DFT results

With TASK, we obtain for a normal Si-Si bond with an extra F atom near the interface of SiO₂ on the (001) face of relaxed Si₀.₅Ge₀.₅ (at a depth of 0.7 Å in the Si₀.₅Ge₀.₅ from interface 2) (remark: one site in one model; a metastable level in HSE06; the same calculation in HSE06 missed its lab check) a transition level above valence band of Si0.5Ge0.5 (+1/0) of 0.18 eV.